Compound; Space group; Case; Method; Remark; Result
W2MoVTe8; P3m1; neutral missing W atom (site 1 of 2), 36-atom cell; rVV10; doubtful: the moment doesn't fit the electron count, so bands are partly filled on this k-mesh; "net spin moment of the cell 2.749 μB; largest spin moment on one atom 1.004 μB"
Rb2RhCo2S4; Fmmm; Ir incorporated on the Co sublattice, 1 in 8; TM; -; "net spin moment of the cell 12 μB; largest spin moment on one atom 1.188 μB"
Zn2SiO4-V; -; Bi incorporated on the Si sublattice, 1 in 4; DFT-r2SCAN; -; "net spin moment of the cell 0.969 μB; largest spin moment on one atom 0.260 μB"
KReBr6; R-3; Mn incorporated on the Re sublattice, 1 in 4; SCAN+rVV10; doubtful; "net spin moment of the cell 8.01 μB; largest spin moment on one atom 3.202 μB"
CuInHf2O6; R3; neutral In antisite on the Hf site (site 1 of 2), 40-atom cell; RS-DDH; doubtful; net spin moment of the cell 1 μB
CsNaPbF6; P312; In incorporated on the Pb sublattice, 16.7% In; DFT (LDA); -; "net spin moment of the cell 1 μB; largest spin moment on one atom 0.149 μB"
ZnTe; -; Rh incorporated on the Zn sublattice, 1 in 16; rMS-RPBEl; -; "net spin moment of the cell 3.003 μB; largest spin moment on one atom 1.480 μB"
Ga6N3P2As; C222; Si incorporated on the P sublattice, 1 in 4; DFT-PBEsol; doubtful; "net spin moment of the cell 0.124 μB; largest spin moment on one atom 0.021 μB"